Calculated properties

Task: estimate the HSE06 with spin–orbit coupling result for GaAs/AlP1−xSbx (x = 0.1875), (001) orientation, at the in-plane lattice constant of GaAs (remark: the electron barrier from the first layer into the second and hole barrier from the first layer into the second missed their lab checks).
Answer: electron barrier from the first layer into the second -0.170 eV

Task: estimate the HSE06 with spin–orbit coupling result for In0.5Al0.3125Ga0.1875P/In0.1875Al0.1875Ga0.625As on GaAs(001).
Answer: electron barrier from the first layer into the second -0.279 eV

Q: What does HSE06 with spin–orbit coupling give for In0.25Al0.75As0.375P0.625/AlxGa1−xAs (x = 0.6875), (001) orientation, at the in-plane lattice constant of GaAs?
A: The electron barrier from the first layer into the second is 0.185 eV.

Q: What does HSE06 with spin–orbit coupling give for In0.5Al0.4375Ga0.0625P/GaAs, (001) orientation, at the in-plane lattice constant of GaAs?
A: The electron barrier from the first layer into the second is -0.220 eV.

Q: What does HSE06 with spin–orbit coupling give for InxGa1−xN (x = 0.0625)/InxAl1−xN (x = 0.3125), (10−10) orientation, at the in-plane lattice constant of ZnO (remark: the electron barrier from the first layer into the second missed its lab check)?
A: The electron barrier from the first layer into the second is -0.001 eV.

Q: What does HSE06 with spin–orbit coupling give for In0.4375Al0.5625As0.0625P0.9375/GaAs, (001) orientation, at the in-plane lattice constant of GaAs?
A: The electron barrier from the first layer into the second is -0.178 eV.

Task: estimate the HSE06 with spin–orbit coupling result for In0.125Al0.3125Ga0.5625N/In0.375Al0.625N on ZnO(0001) (remark: the electron barrier from the first layer into the second missed its lab check).
Answer: electron barrier from the first layer into the second -0.390 eV and calculated second layer's gap 2.892 eV

Q: What does HSE06 with spin–orbit coupling give for Si1−xGex (x = 0.75)/Ge1−xSnx (x = 0.125), (001) orientation, at the in-plane lattice constant of Ge (remark: the electron barrier from the first layer into the second missed its lab check)?
A: The electron barrier from the first layer into the second is 0.028 eV and the calculated second layer's gap is 0.461 eV.

Task: estimate the HSE06 with spin–orbit coupling result for Ge/Si0.75Ge0.15625Sn0.09375, (001) orientation, at the in-plane lattice constant of Ge (remark: the electron barrier from the first layer into the second missed its lab check).
Answer: electron barrier from the first layer into the second -0.385 eV and calculated second layer's gap 0.714 eV

Task: estimate the HSE06 with spin–orbit coupling result for InxAl1−xP (x = 0.4375)/In0.25Ga0.75As0.4375P0.5625, (001) orientation, at the in-plane lattice constant of GaAs.
Answer: electron barrier from the first layer into the second -0.089 eV

Q: What does HSE06 with spin–orbit coupling give for InxAl1−xP (x = 0.625)/GaP1−xSbx (x = 0.3125), (001) orientation, at the in-plane lattice constant of GaAs (remark: the electron barrier from the first layer into the second and hole barrier from the first layer into the second missed their lab checks)?
A: The electron barrier from the first layer into the second is 0.110 eV.

Q: What does HSE06 with spin–orbit coupling give for In0.1875Al0.6875Ga0.125As0.3125P0.6875/AlAs, (001) orientation, at the in-plane lattice constant of GaAs?
A: The electron barrier from the first layer into the second is 0.022 eV.

Task: estimate the HSE06 with spin–orbit coupling result for In0.375Al0.4375Ga0.1875P/GaAs, (001) orientation, at the in-plane lattice constant of GaAs.
Answer: electron barrier from the first layer into the second -0.183 eV

Task: estimate the HSE06 with spin–orbit coupling result for In0.3125Al0.6875As0.125Sb0.875/AlAs1−xSbx (x = 0.5625), (001) orientation, at the in-plane lattice constant of InAs.
Answer: electron barrier from the first layer into the second -0.243 eV

Task: estimate the HSE06 with spin–orbit coupling result for In0.3125Al0.6875As0.3125P0.6875/GaAs, (110) orientation, at the in-plane lattice constant of GaAs.
Answer: electron barrier from the first layer into the second -0.130 eV

Task: estimate the HSE06 with spin–orbit coupling result for GaAs/In0.4375Al0.5Ga0.0625P, (001) orientation, at the in-plane lattice constant of GaAs.
Answer: electron barrier from the first layer into the second 0.173 eV